{"compound": "(CH3)3CNH2 on Ru(0001) with 2.9 TMM nm⁻² preadsorbed", "system": "1.02 nm² cell, tmm: trimethylenemethane", "method": "optB88-vdW//rev-vdW-DF2", "remark": "the same calculation in rev-vdW-DF2 missed its lab check on clean surfaces", "adsorption energy (negative if bound) [eV]": -0.52}
{"compound": "Rh(acac)(cod) adsorbed on Rh(111) precovered with 15.9 Zn per nm²", "system": "1.57 nm² cell, acac: acetylacetonate, cod: 1,5-cyclooctadiene", "method": "RPBE//rev-vdW-DF2", "remark": "the same calculation in rev-vdW-DF2 missed its lab check on clean surfaces", "adsorption energy (negative if bound) [eV]": 0.52}
{"compound": "WF6 adsorption on GaN(10-10) bearing Ga–OH and N–H terminations, one per top atom", "system": "molecular adsorption, coverage 1.01 nm⁻²", "method": "rev-vdW-DF2//r2SCAN+rVV10", "remark": "not checked against measurements; at best metastable, as a reacted form is lower in r2SCAN+rVV10; a bond of the surface opens", "adsorption energy (negative if bound) [eV]": -1.07}
{"compound": "SiH3CH3* on Si-terminated IrSi(011) (b < a < c) at a preadsorbed Si coverage of 7.6 nm⁻²", "system": "supercell area of 1.57 nm²", "method": "RPBE//rev-vdW-DF2", "remark": "the same calculation in rev-vdW-DF2 missed its lab check on clean surfaces", "adsorption energy (negative if bound) [eV]": 0.20}
{"compound": "C2H6 adsorbed on hydroxylated m-HfO2(001), 7.6 bridging OH nm⁻²", "system": "molecular adsorption, coverage 0.95 nm⁻²", "method": "r2SCAN+rVV10", "remark": "not checked against measurements", "adsorption energy (negative if bound) [eV]": -0.34}
{"compound": "NH3(ads) on CH2CHCHCH2-precovered Mo(110) with a CH2CHCHCH2 areal density of 1.8 × 10^14 cm⁻²", "system": "supercell area of 1.12 nm²", "method": "RPBE//rev-vdW-DF2", "remark": "the same calculation in rev-vdW-DF2 missed its lab check on clean surfaces; the layer has a lower arrangement that the search missed", "adsorption energy (negative if bound) [eV]": -0.41, "change in adsorption energy from the clean surface (positive if weaker) [eV]": 0.26}
{"compound": "H2O2 adsorbed on Ir(111) precovered with 2.9 PF3 per nm²", "system": "1.03 nm² cell", "method": "optB88-vdW//rev-vdW-DF2", "remark": "the same calculation in rev-vdW-DF2 missed its lab check on clean surfaces", "adsorption energy (negative if bound) [eV]": -0.73, "change in adsorption energy from the clean surface (positive if weaker) [eV]": -0.06}
{"compound": "AlI3 adsorbed on an aluminum-terminated Al3Ti(110) slab precovered with 10.0 chlorine atoms per nm²", "system": "supercell area of 1.4 nm²", "method": "optB88-vdW//rev-vdW-DF2", "remark": "the same calculation in rev-vdW-DF2 missed its lab check on clean surfaces; the surface itself rearranges; the layer has a lower arrangement that the search missed; may include a further rebuilding of the surface", "adsorption energy (negative if bound) [eV]": -1.08}